First-principles data

Task: estimate the DFT-PBE result for Cd_Li in Li₂AuP in P6₃/mmc (site fraction 1/16).
Answer: substitution energy E_sub 2.06 eV

Q: What does DFT-r2SCAN give for Se_P in Ga₃NPAs in P3m1 (site fraction 1/4) (remark: doubtful: it includes the strain energy of another functional's geometry)?
A: The substitution energy E_sub is -0.01 eV.